Simulation summary

trigonal Al3As3InP in P3m1, trigonal, (11-20) surface, 6.1 Å film
functional: DFT-LDA
calculated direct band gap: 1.007 eV

triclinic GaPSSe3 in P1, triclinic, neutral P vacancy (VP), 36-atom cell
functional: r2SCAN meta-GGA
net spin magnetisation per cell: 1 μ_B
largest local magnetic moment (spin contribution): 0.229 μ_B

SnSe in I4/m
functional: GW (G₀W₀@r2SCAN)
calculated direct band gap: 1.900 eV
lab value: SnSe (orthorhombic, Pnma): smallest direct gap = 1.2 eV (300 K)

tetragonal Sc5Se4Si in I4/m, tetragonal
functional: r2SCAN meta-GGA
K0: 83 GPa

trigonal GaInSTe in P-3m1, trigonal, ultrathin sheet, 3 layers
functional: r2SCAN+rVV10
calculated direct band gap: 0.230 eV

hexagonal Bi2Mg6Rh in P-62m, hexagonal, (10-10) surface, 21.1 Å film
functional: DFT-LDA
work function φ: 3.9 eV

cubic Mg2C (magnesium methanide) in Fm-3m, cubic, (110) surface, 11.5 Å film
functional: PBEsol+D3(BJ)
electron affinity (EA): 3.5 eV

orthorhombic CN4Zr5 in Immm, orthorhombic, (010) surface, 4.6 Å film
functional: DFT (PBEsol)
calculated band gap Eg: 0.0 eV

In2AlTe4 in I-42m, Ge substituting for In, 1 in 8
functional: DFT-LDA
average DOS within approximately ±0.4 eV of the Fermi level: 0.252 states/eV per atom

ScHf2Zr4Ti in P4/mmm, neutral Ti interstitial, 32-atom cell, from the pure elements
functional: DFT (PBEsol)
defect formation enthalpy ΔHf: 2.0 eV

tetragonal Ge3N4 (trigermanium tetranitride) in I41/amd, tetragonal, Au at the Ge position (AuGe) (6-fold site), 1 in 12
functional: MACE-MPA-0 (machine-learned potential)
substitution energy E_sub: 4.4 eV

monoclinic ReS2Se2W in Cm, monoclinic, ultrathin sheet, 1 layer
functional: rev-vdW-DF2
fraction of incident light absorbed by the unsupported film at 589 nm: 4.663 %
fraction of incident light absorbed by the unsupported film at 193 nm: 14.83 %

tetragonal Ag2BaGe2 in I4/mmm, tetragonal, (100) surface, 6.8 Å film
functional: r2SCAN meta-GGA
mean nearest-neighbour (NN) spacing: 2.730 Å
extent of the slab's atomic coordinates along the surface normal: 4.871 Å
shortest interatomic distance: 2.426 Å

TlCdCrCl6 in P312, (11-20) surface, 6.5 Å film
functional: HSE12
calculated band gap Eg: 3.4 eV

MnNi6Sb in P-6m2, Mg substituting for Mn, 16.7% Mg
functional: PBEsol+DMFT
remark: not the ground state
maximum PM-phase persistent d-shell moment: 3.655 μ_B
maximum short-time (τ = 0) d-shell moment: 3.791 μ_B

AlAu6Ba2Mg, film with its surfaces parallel to the (11-20) planes, about 10 Å thick (on the ordered crystal's own axes), with Pt for the outermost Au
functional: DFT (PBEsol)
average DOS within approximately ±0.2 eV of the Fermi level: 0.327 states/eV per atom